r²SCAN predicts that BaVBr$_{6}$ (R$\bar{3}$) has a maximum site-projected spin moment of 1.208 μB.
HSE predicts that wurtzite manganese monosulfide (remark: not the ground state) has a maximum site-projected spin moment of 4.518 μB. As measured, MnS (P63mc) has an ordered moment of 5 μB (wurtzite, for Mn).